Calculations on the reaction N-H* + HfCl4 → N-HfCl3* + HCl at a full inhibitor layer of dichlorodimethylsilane (bound by SiMe2Cl2 + H* → SiC2H6Cl* + HCl; 2.6 per nm²) on NH2/NH-terminated amorphous Si3N4 (4.3 NH2/nm², 4.3 NH/nm²) (1.16 nm² slab cell, gas phase at 10 Pa) with transition-state theory on ωB97M-V//r2SCAN+rVV10 (remark: not checked against measurements; its edge-sharing tetrahedra may be unusually reactive; one patch of a glass that a learned potential made; the slab has a lower form; with estimated vibrations) yield a log10 of the net rate per site in s⁻¹, ignoring competing reactions (150 °C) of -8.4, a log10 of the net rate per site in s⁻¹, ignoring competing reactions (250 °C) of -7.3 and a log10 of the net rate per site in s⁻¹, ignoring competing reactions (350 °C) of -6.5. Calculations on the reaction O-H* + Hf(NMe2)4 → O-Hf(NMe2)3* + HNMe2 (Hf(NMe2)4 = tetrakis(dimethylamido)hafnium) at a full inhibitor layer of chlorotrimethylsilane (bound by SiMe3Cl + H* → SiC3H9* + HCl; 2.5 per nm²) on amorphous HfO2 with 6.7 OH per nm² (1.19 nm² cell, gas at 10 Pa) with transition-state theory on r2SCAN+rVV10 (remark: not checked against measurements; a surface atom is drawn up, over an unknown barrier; from a constrained structure, not a true saddle; one patch of a glass that a learned potential made; the true top may be higher; with estimated vibrations) yield a log10 of the net rate per site in s⁻¹, ignoring competing reactions (150 °C) of -15.3, a log10 of the net rate per site in s⁻¹, ignoring competing reactions (250 °C) of -13.4 and a log10 of the net rate per site in s⁻¹, ignoring competing reactions (350 °C) of -12.1. With transition-state theory on ωB97M-V//r2SCAN+rVV10, we obtain for the reaction O-H* + Ru(chd)(CO)3 → O-Ru(CO)3(chd·H)* (Ru(chd)(CO)3 = tricarbonyl(1,3-cyclohexadiene)ruthenium) at a full inhibitor layer of (dimethylamino)trimethylsilane (bound by SiMe3(NMe2) + H* → SiC3H9* + C2H7N; 2.8 per nm²) on non-crystalline SiO2 with 4.1 surface OH groups per square nanometer (1.45 nm² slab cell, gas phase at 10 Pa) (remark: not checked against measurements; from a constrained structure, not a true saddle; one patch of a glass that a learned potential made; the final products' energy is unknown; the slab has a lower form; with estimated vibrations) a log10 of the net rate per site in s⁻¹, ignoring competing reactions (150 °C) of -50.7, a log10 of the net rate per site in s⁻¹, ignoring competing reactions (250 °C) of -41.3 and a log10 of the net rate per site in s⁻¹, ignoring competing reactions (350 °C) of -34.9. With transition-state theory on r2SCAN+rVV10, we obtain for the reaction RuCpEt(CO)2 → Ru(C5H5)Et(CO)* + CO* (RuCpEt(CO)2 = dicarbonyl(cyclopentadienyl)(ethyl)ruthenium) at a full inhibitor layer of butanethiol (bound by BuSH → C4H9S* + ½ H2; 5.7 per nm²) on bare Ru(0001) slab (1.57 nm² slab cell, gas phase at 10 Pa) (remark: not checked against measurements; a structure isn't fully relaxed; a surface atom is drawn up, over an unknown barrier; from a constrained structure, not a true saddle; the final products' energy is unknown; the inhibitors move aside, over an unknown barrier; with estimated vibrations) a log10 of the net rate per site in s⁻¹, ignoring competing reactions (150 °C) of -62.6, a log10 of the net rate per site in s⁻¹, ignoring competing reactions (250 °C) of -51.2 and a log10 of the net rate per site in s⁻¹, ignoring competing reactions (350 °C) of -43.4. With transition-state theory on r2SCAN+rVV10, we obtain for the reaction [C5H14NSi]* + Hf(NMe2)4 → NMe2* + [C5H14NSi]Hf(NMe2)3* (Hf(NMe2)4 = tetrakis(dimethylamido)hafnium) at a full inhibitor layer of (dimethylamino)trimethylsilane (bound by SiMe3(NMe2) → SiC5H14N* + ½ H2; 2.0 per nm²), less one molecule per cell, on bare Co(0001) slab (1.47 nm² slab cell, gas phase at 10 Pa) (remark: not checked against measurements; a structure isn't fully relaxed; from a constrained structure, not a true saddle; the final products' energy is unknown; with estimated vibrations) a log10 of the net rate per site in s⁻¹, ignoring competing reactions (150 °C) of -18.2, a log10 of the net rate per site in s⁻¹, ignoring competing reactions (250 °C) of -15.7 and a log10 of the net rate per site in s⁻¹, ignoring competing reactions (350 °C) of -14.0. Calculations on the reaction Hf(MeCp)2Me2 → Hf(MeCp)Me2* + MeCp* (Hf(MeCp)2Me2 = dimethylbis(methylcyclopentadienyl)hafnium) on bare W(110) slab (1.13 nm² slab cell, gas phase at 10 Pa) with transition-state theory on r2SCAN+rVV10 (remark: this method missed its lab check on sticking probabilities; a higher saddle may lie on the way; crowded by its periodic images; no saddle was found; other bonds change too; the adsorbed molecule has a nearly broken bond; the product can fall back, so it assumes a further step that takes 1 s; with estimated vibrations) yield a log10 of the net rate per site in s⁻¹, ignoring competing reactions (150 °C) of -4.3, a log10 of the net rate per site in s⁻¹, ignoring competing reactions (250 °C) of -3.4, a log10 of the net rate per site in s⁻¹, ignoring competing reactions (350 °C) of -2.8 and a log10 of the net rate per site in s⁻¹, ignoring competing reactions (450 °C) of -2.4. With transition-state theory on ωB97M-V//r2SCAN+rVV10, we obtain for the reaction Ge-H* + SiHCl3 → Ge-SiHCl2* + HCl on 2×1 reconstruction of the Si0.5Ge0.5 (100) surface terminated with one hydrogen per dimerized atom (1.22 nm² slab cell, gas phase at 10 Pa) (remark: r2SCAN+rVV10 missed its lab check on sticking probabilities; an upper limit; one random arrangement of the alloy; other bonds change too; with estimated vibrations) a log10 of the net rate per site in s⁻¹, ignoring competing reactions (150 °C) of -18.4, a log10 of the net rate per site in s⁻¹, ignoring competing reactions (250 °C) of -14.8, a log10 of the net rate per site in s⁻¹, ignoring competing reactions (350 °C) of -12.3 and a log10 of the net rate per site in s⁻¹, ignoring competing reactions (450 °C) of -10.5. Calculations on the reaction O-H* + SiMe3(NMe2) → O-SiMe3* + HNMe2 (SiMe3(NMe2) = (dimethylamino)trimethylsilane) on Si(100)-(2×1), with one OH and one H on each dimer, and every OH on the same side of the row (1.18 nm² cell, gas at 10 Pa) with transition-state theory on ωB97M-V//r2SCAN+rVV10 (remark: r2SCAN+rVV10 missed its lab check on sticking probabilities) yield a log10 of the net rate per site in s⁻¹, ignoring competing reactions (150 °C) of -0.6, a log10 of the net rate per site in s⁻¹, ignoring competing reactions (250 °C) of -1.0, a log10 of the net rate per site in s⁻¹, ignoring competing reactions (350 °C) of -1.2 and a log10 of the net rate per site in s⁻¹, ignoring competing reactions (450 °C) of -1.4.